## Nb2N in P-31m, vacancy-mediated Rh diffusion, replacing niobium, with a niobium-site vacancy as its partner
RPBE on r2SCAN geometries results
remark: the same calculation in r2SCAN missed its lab check
activation energy of diffusion at a fixed vacancy concentration: 2.38 eV

## Pd2Si in P-62m, Cu migration by the vacancy mechanism, on Pd's site, paired with a vacancy of Pd
RPBE on r2SCAN geometries results
remark: the same calculation in r2SCAN missed its lab check
activation energy of diffusion at a fixed vacancy concentration: 0.78 eV

## Ru2Al3 in I4/mmm, vacancy-mediated Re diffusion, replacing aluminum, with an aluminum-site vacancy as its partner
optB86b-vdW on r2SCAN geometries results
remark: the same calculation in r2SCAN missed its lab check
activation energy of diffusion at a fixed vacancy concentration: 0.69 eV

## NbN in P-6m2, Ni migration by the vacancy mechanism, on Nb's site, paired with a vacancy of Nb
r²SCAN results
remark: this method missed its lab check
activation energy of diffusion at a fixed vacancy concentration: 1.83 eV

## AuAl2 in Fm-3m, vacancy-mediated Sb diffusion, replacing aluminum, with an aluminum-site vacancy as its partner
r²SCAN results
remark: this method missed its lab check
activation energy of diffusion at a fixed vacancy concentration: 0.76 eV

## NbC in Fm-3m, Li migration by the vacancy mechanism, on Nb's site, paired with a vacancy of Nb
r²SCAN results
remark: this method missed its lab check; may not be converged with the cell's size
activation energy of diffusion at a fixed vacancy concentration: 4.49 eV

## Mo3Al in Pm-3n, La migration by the vacancy mechanism, on Mo's site, paired with a vacancy of Mo
RPBE on r2SCAN geometries results
remark: the same calculation in r2SCAN missed its lab check
activation energy of diffusion at a fixed vacancy concentration: 2.16 eV

## Ni3Si in Pm-3m, vacancy-mediated Rh diffusion, replacing nickel, with a nickel-site vacancy as its partner
optB86b-vdW on r2SCAN geometries results
remark: the same calculation in r2SCAN missed its lab check; an upper bound
activation energy of diffusion at a fixed vacancy concentration: 1.01 eV

## TiTaN2 in I41/amd, vacancy-mediated Rh diffusion, atomically ordered alloy, impurity substituting for nitrogen and paired with a vacant nitrogen site
r²SCAN results
remark: this method missed its lab check
activation energy of diffusion at a fixed vacancy concentration: 2.28 eV

## HfB2 in P6/mmm, W migration by the vacancy mechanism, on Hf's site, paired with a vacancy of Hf
optB86b-vdW on r2SCAN geometries results
remark: the same calculation in r2SCAN missed its lab check; may not be converged with the cell's size; a lower path may be missing
activation energy of diffusion at a fixed vacancy concentration: 6.33 eV

## IrO2 in P42/mnm, vacancy-mediated Ge diffusion, replacing iridium, with an iridium-site vacancy as its partner
RPBE on r2SCAN geometries results
remark: the same calculation in r2SCAN missed its lab check
activation energy of diffusion at a fixed vacancy concentration: 4.09 eV

## ZrC in Fm-3m, vacancy-mediated Sn diffusion, replacing carbon, with a carbon-site vacancy as its partner
r²SCAN results
remark: this method missed its lab check
activation energy of diffusion at a fixed vacancy concentration: 3.00 eV

## TaN in P-6m2, Zn migration by the vacancy mechanism, on N's site, paired with a vacancy of N
PBEsol on r2SCAN geometries results
remark: the same calculation in r2SCAN missed its lab check; may not be converged with the cell's size
activation energy of diffusion at a fixed vacancy concentration: 2.49 eV

## ScAl in Pm-3m, Pt migration by the vacancy mechanism, on Sc's site, paired with a vacancy of Sc
r²SCAN results
remark: this method missed its lab check; the whole cell distorts, so it may depend on the cell's size; may not be converged with the cell's size; an upper bound
activation energy of diffusion at a fixed vacancy concentration: 0.96 eV

## Mo2C in Pbcn, vacancy-mediated Ca diffusion, replacing molybdenum, paired with a molybdenum vacancy, with a < c < b
RPBE on r2SCAN geometries results
remark: the same calculation in r2SCAN missed its lab check
activation energy of diffusion at a fixed vacancy concentration: 2.39 eV

## TiC in Fm-3m, vacancy-mediated Bi diffusion, replacing carbon, with a carbon-site vacancy as its partner
RPBE on r2SCAN geometries results
remark: the same calculation in r2SCAN missed its lab check
activation energy of diffusion at a fixed vacancy concentration: 2.72 eV

## Ni2Al3 in P-3m1, vacancy-mediated Ta diffusion, replacing nickel, with a nickel-site vacancy as its partner
PBEsol on r2SCAN geometries results
remark: the same calculation in r2SCAN missed its lab check; may not be converged with the cell's size; an upper bound
activation energy of diffusion at a fixed vacancy concentration: 0.85 eV

## ZrB2 in P6/mmm, V migration by the vacancy mechanism, on Zr's site, paired with a vacancy of Zr
RPBE on r2SCAN geometries results
remark: the same calculation in r2SCAN missed its lab check; may not be converged with the cell's size
activation energy of diffusion at a fixed vacancy concentration: 5.08 eV

## MoP in P-6m2, Ga migration by the vacancy mechanism, on P's site, paired with a vacancy of P
r²SCAN results
remark: this method missed its lab check
activation energy of diffusion at a fixed vacancy concentration: 1.95 eV

## TaSi2 in P6222, vacancy-mediated Fe diffusion, replacing tantalum, with a tantalum-site vacancy as its partner
PBEsol on r2SCAN geometries results
remark: the same calculation in r2SCAN missed its lab check; an upper bound; a lower path may be missing
activation energy of diffusion at a fixed vacancy concentration: 5.21 eV

## HfC in Fm-3m, vacancy-mediated Cr diffusion, replacing hafnium, with a hafnium-site vacancy as its partner
optB86b-vdW on r2SCAN geometries results
remark: the same calculation in r2SCAN missed its lab check; a lower path may be missing
activation energy of diffusion at a fixed vacancy concentration: 3.75 eV

## TiN in Fm-3m, vacancy-mediated Y diffusion, replacing titanium, with a titanium-site vacancy as its partner
r²SCAN results
remark: this method missed its lab check
activation energy of diffusion at a fixed vacancy concentration: 3.55 eV

## MoC in P-6m2, vacancy-mediated Ge diffusion, replacing carbon, with a carbon-site vacancy as its partner
PBEsol on r2SCAN geometries results
remark: the same calculation in r2SCAN missed its lab check
activation energy of diffusion at a fixed vacancy concentration: 2.50 eV

## RuTi in Pm-3m, vacancy-mediated Ta diffusion, starting from Ta_Ru + V_Ru, lowest-energy pair with Ta moved to the Ti site
RPBE on r2SCAN geometries results
remark: the same calculation in r2SCAN missed its lab check; an upper bound
activation energy of diffusion at a fixed vacancy concentration: 3.89 eV